Calculations on MnCrAsO6 [P42nm] with r2SCAN+U yield a root mean square atomic displacement (O, ∥ c, 298 K) of 0.056 Å and a u_rms,⊥c(O, 298 K) of 0.068 Å.

Calculations on InGeS3 [P-31m] with r2SCAN+rVV10 yield a phonon cut-off frequency ν_max of 415 cm⁻¹, a highest zone-centre LO frequency of 415 cm⁻¹, an arithmetic mean of the phonon frequencies of 213 cm⁻¹, a Debye characteristic temperature from the first moment of the phonon spectrum of 408 K, a largest frequency gap in the phonon band structure of 43 cm⁻¹ and a zero-point energy (ZPE) of 39.6 meV/atom.

With r²SCAN, we obtain for Zr2Co [I4/mcm] a mean phonon frequency ⟨ω⟩ for Zr atoms of 138 cm⁻¹ and a mean phonon frequency ⟨ω⟩ for Co atoms of 158 cm⁻¹.

With r²SCAN, we obtain for Sr4(CN2)N2 [Pnma] an electron Fröhlich coupling constant of 2.05, an e⁻ polaron binding energy of 83 meV, an electron-polaron mass m_pol of 0.68 mₑ, a hole Fröhlich coupling constant of 8.18 and a mean polar LO phonon energy of 39 meV.